First-principles data

## N in place of O at the 180° domain wall on (010) in polar orthorhombic (Pca21) ZrO2, with the tetragonal pattern kept and the polar layers in register, charge -1, defect at (0.25, 0.25, 0.25) of the non-polar parent's cell, 4-fold O site, one defect per 54 Å² of wall
r²SCAN+rVV10 results
d_min(N) at the lowest-energy domain-wall site: 2.10 Å
QTAIM (Bader) net charge of N at its lowest-energy position at the domain wall: -1.68 e
d_min(N) in the preferred domain: 2.10 Å
Bader charge on N in the energetically favored domain: -1.68 e